With HSEsol, we obtain for a sheet of BiSbS3 (remark: doubtful) a conduction band minimum below the vacuum level of 5.25 eV.